[LAK on r2SCAN geometries] amorphous phase of InGaZnO₄ (270 K/ps quench), Ga atom (bonded to 4 O; 3.90 Å from the defect) at an O vacancy (charge +2; the missing O was bonded to 1 In, 1 Ga and 1 Zn; nearest metals In at 1.9 Å, Zn at 2.0 Å, Ga at 2.5 Å, Ga at 3.1 Å and Ga at 3.3 Å) (remark: such values missed their lab check; a learned potential made the glass): ⁷¹Ga quadrupolar coupling constant C_Q = 14.9 MHz